{"compound": "MnNiO2", "space_group": "Cmmm", "system": "pressure: 4 GPa", "method": "DFT-HSE06", "remark": "doubtful", "calculated E_gap [eV]": 1.1}
{"compound": "BiGaSO6", "space_group": "P312", "method": "DFT-r2SCAN", "remark": "doubtful: two programs disagree under PBEsol", "static dielectric constant": 40}
{"compound": "ordered Cs0.75Rb0.25Au", "space_group": "Pm-3m", "method": "DFT-r2SCAN", "heat of formation [eV per atom]": -0.3}
{"compound": "TiSi2C3", "space_group": "P3m1", "system": "-2% uniaxial strain along [0001]", "method": "PBEsol+DMFT", "largest persistent d-electron local moment in the paramagnet [μB]": 0.000, "maximum short-time (τ = 0) d-shell moment [μB]": 1.464}